Computed values

- tetragonal Al₂Cu in I4/mcm, no. 140, Sᵢ diffusion, highest TS for 3D diffusion, S coordination: 4 Al + 2 Cu, off-lattice host Al: r²SCAN (remark: rough, from a coarse k-mesh) relaxation volume 26.0 Å³
- CuAu-I ordered In₀.₅Ga₀.₅As in P4̄m2, no. 115, Geᵢ center, chemically ordered alloy, most stable configuration on the diffusion path: r²SCAN (remark: a rival form or path lies close; not checked against measurements) relaxation volume (charge +2, Fermi level at the valence band top) 30.5 Å³, relaxation volume (charge +2, Fermi level at the conduction band bottom) 61.3 Å³
- zinc-blende SeZn, Hᵢ center, global-minimum configuration found for each charge state: r²SCAN (remark: not checked against measurements) relaxation volume (charge -1, Fermi level at the valence band top) 3.7 Å³, relaxation volume (charge -1, Fermi level at the conduction band bottom) -6.8 Å³, slope of the formation energy with tensile biaxial strain in the (001) plane (charge -1, Fermi level at the valence band top, minimum over orientations) -16 meV/%, slope of the formation energy with tensile biaxial strain in the (001) plane (charge -1, Fermi level at the valence band top, maximum over orientations) -6 meV/%, slope of the formation energy with tensile strain under uniaxial stress along [110] (charge -1, Fermi level at the valence band top, minimum over orientations) -16 meV/%, slope of the formation energy with tensile strain under uniaxial stress along [110] (charge -1, Fermi level at the valence band top, maximum over orientations) 11 meV/%
- periclase (MgO), nearest-neighbor v_{O}–v_{O} pair, global-minimum configuration found for each charge state: DD-r2SCAN (remark: the pair may not be bound; a doubtful electronic state; not checked against measurements) relaxation volume (charge +2, Fermi level at the valence band top) 6.5 Å³, relaxation volume (charge +2, Fermi level at the conduction band bottom) 27.2 Å³, slope of the formation energy with tensile biaxial strain in the (001) plane (charge +2, Fermi level at the valence band top, minimum over orientations) -103 meV/%, slope of the formation energy with tensile biaxial strain in the (001) plane (charge +2, Fermi level at the valence band top, maximum over orientations) -103 meV/%, slope of the formation energy with tensile strain under uniaxial stress along [110] (charge +2, Fermi level at the valence band top, minimum over orientations) -55 meV/%, slope of the formation energy with tensile strain under uniaxial stress along [110] (charge +2, Fermi level at the valence band top, maximum over orientations) -42 meV/%
- TiSi2 in Fddd, interstitial P, with a the shortest axis and c the longest: r²SCAN (remark: a host atom left its site as it relaxed) relaxation volume (192-site supercell) 16.6 Å³, distance from the defect atom to the nearest Si atom 2.20 Å, Bader charge of the P defect atom -1.45 e
- body-centered cubic Mo, v_{Mo} center, at the energy minimum of the migration path: PBEsol (remark: this method missed its lab check) relaxation volume -5.8 Å³
- anatase O₂Ti, Nᵢ center, at the energy minimum of the migration path: PBEsol (remark: not checked against measurements) relaxation volume (charge +3, Fermi level at the valence band top) 13.9 Å³, relaxation volume (charge +3, Fermi level at the conduction band bottom) 10.3 Å³
- α-quartz O₂Si in P3₂21, no. 154, nearest-neighbor Hᵢ–v_{O} pair, global-minimum configuration found for each charge state: r²SCAN (remark: not checked against measurements) relaxation volume (charge -1, Fermi level at the valence band top) -1.6 Å³, relaxation volume (charge -1, Fermi level at the conduction band bottom) -16.5 Å³, slope of the formation energy with tensile biaxial strain in the (001) plane (charge -1, Fermi level at the valence band top) -5 meV/%, slope of the formation energy with tensile strain under uniaxial stress along [100] (charge -1, Fermi level at the valence band top, minimum over orientations) -9 meV/%, slope of the formation energy with tensile strain under uniaxial stress along [100] (charge -1, Fermi level at the valence band top, maximum over orientations) 11 meV/%
- L12 Al₃Sc, Ta_{Al} center: RPBE (remark: not checked against measurements) relaxation volume 7.1 Å³, slope of the formation energy with tensile biaxial strain in the (001) plane (minimum over orientations) -79 meV/%, slope of the formation energy with tensile biaxial strain in the (001) plane (maximum over orientations) -15 meV/%, slope of the formation energy with tensile strain under uniaxial stress along [100] (minimum over orientations) -59 meV/%, slope of the formation energy with tensile strain under uniaxial stress along [100] (maximum over orientations) -6 meV/%
- HfO2 in Pca21, Si on Hf's site next to interstitial O, in its lowest form at each charge: r²SCAN (remark: not checked against measurements) relaxation volume (charge +1, Fermi level at the valence band top) 4.7 Å³, relaxation volume (charge +1, Fermi level at the conduction band bottom) 6.5 Å³
- rutile SnO2 in P42/mnm, W on Sn's site next to a vacancy of Sn, in the lowest form on its migration path: r²SCAN (remark: not checked against measurements) relaxation volume (charge -2, Fermi level at the valence band top) 3.3 Å³, relaxation volume (charge -2, Fermi level at the conduction band bottom) -13.8 Å³
- tetragonal O₄SiZr in I4₁/amd, no. 141, nearest-neighbor Hᵢ–Hᵢ pair, global-minimum configuration found for each charge state: r²SCAN (remark: the pair may not be bound; not checked against measurements) relaxation volume (charge +2, Fermi level at the valence band top) 4.1 Å³, relaxation volume (charge +2, Fermi level at the conduction band bottom) 12.9 Å³, slope of the formation energy with tensile biaxial strain in the (001) plane (charge +2, Fermi level at the valence band top) -76 meV/%, slope of the formation energy with tensile strain under uniaxial stress along [100] (charge +2, Fermi level at the valence band top, minimum over orientations) -42 meV/%, slope of the formation energy with tensile strain under uniaxial stress along [100] (charge +2, Fermi level at the valence band top, maximum over orientations) -31 meV/%
- wurtzite GaN in P6₃mc, no. 186, nearest-neighbor v_{N}–P_{N} pair, at the energy minimum of the migration path: PBEsol (remark: a rival form or path lies close; not checked against measurements) relaxation volume (charge +1, Fermi level at the valence band top) 12.4 Å³, relaxation volume (charge +1, Fermi level at the conduction band bottom) 18.0 Å³
- 4H-CSi, Os_{Si} center, global-minimum configuration found for each charge state: HSE06 (remark: not checked against measurements) relaxation volume (charge 0) 6.1 Å³, slope of the formation energy with tensile biaxial strain in the (001) plane (charge 0) -154 meV/%, slope of the formation energy with tensile strain under uniaxial stress along [100] (charge 0) -61 meV/%
- zinc-blende GaP, Fᵢ center, at the energy minimum of the migration path: r²SCAN (remark: not checked against measurements) relaxation volume (charge -1, Fermi level at the valence band top) 6.6 Å³, relaxation volume (charge -1, Fermi level at the conduction band bottom) 9.6 Å³
- diamond cubic Si in Fd3̄m, no. 227, Caᵢ center, global-minimum configuration found for each charge state: r²SCAN relaxation volume (charge +2, Fermi level at the valence band top) 24.6 Å³, relaxation volume (charge +2, Fermi level at the conduction band bottom) 19.0 Å³, slope of the formation energy with tensile biaxial strain in the (001) plane (charge +2, Fermi level at the valence band top) -188 meV/%, slope of the formation energy with tensile strain under uniaxial stress along [110] (charge +2, Fermi level at the valence band top) -88 meV/%
- β-Ga₂O₃ in C2/m, no. 12, Agᵢ center, at the energy minimum of the migration path: HSE06 (remark: not checked against measurements) relaxation volume (charge +1, Fermi level at the valence band top) 17.0 Å³, relaxation volume (charge +1, Fermi level at the conduction band bottom) 24.4 Å³
- monoclinic O₂Zr in P2₁/c, no. 14, Sn_{Zr} center, global-minimum configuration found for each charge state: HSE06 (remark: not checked against measurements) relaxation volume (charge +1, Fermi level at the valence band top) 1.1 Å³, relaxation volume (charge +1, Fermi level at the conduction band bottom) 0.5 Å³
- Si2N2O in Cmc21, F on O's site next to a vacancy of Si, in its lowest form at each charge: HSE06 (remark: not checked against measurements) relaxation volume (charge -2, Fermi level at the valence band top) 8.5 Å³, relaxation volume (charge -2, Fermi level at the conduction band bottom) -10.0 Å³
- wurtzite BeO in P6₃mc, no. 186, Li_{Be} center, global-minimum configuration found for each charge state: DD-r2SCAN (remark: not checked against measurements) relaxation volume (charge -1, Fermi level at the valence band top) 5.0 Å³, relaxation volume (charge -1, Fermi level at the conduction band bottom) -3.1 Å³, slope of the formation energy with tensile biaxial strain in the (001) plane (charge -1, Fermi level at the valence band top) -190 meV/%, slope of the formation energy with tensile strain under uniaxial stress along [100] (charge -1, Fermi level at the valence band top) -72 meV/%
- B2 RuAl in Pm-3m, Au on Ru's site: r²SCAN (remark: not checked against measurements) relaxation volume 3.3 Å³, slope of the formation energy with tensile biaxial strain in the (001) plane -49 meV/%, slope of the formation energy with tensile strain under uniaxial stress along [100] -17 meV/%
- zinc-blende InP in F4̄3m, no. 216, O_{P} center, global-minimum configuration found for each charge state: HSE06 relaxation volume (charge +1, Fermi level at the valence band top) -19.7 Å³, relaxation volume (charge +1, Fermi level at the conduction band bottom) -5.5 Å³, slope of the formation energy with tensile biaxial strain in the (001) plane (charge +1, Fermi level at the valence band top) 79 meV/%, slope of the formation energy with tensile strain under uniaxial stress along [110] (charge +1, Fermi level at the valence band top) 39 meV/%
- orthorhombic SiTi in Pnma, no. 62, N bound to the Si vacancy, nearest neighbors of N: 5 Ti: r²SCAN (remark: rough, from a coarse k-mesh) relaxation volume -3.4 Å³
- rhombohedral LaAlO3 in R-3c, vacancy of La, in its lowest form at each charge: HSEsol (remark: rough, as the host's stress is far from linear; not checked against measurements) relaxation volume (charge -1, Fermi level at the valence band top) 0.0 Å³, relaxation volume (charge -1, Fermi level at the conduction band bottom) 1.8 Å³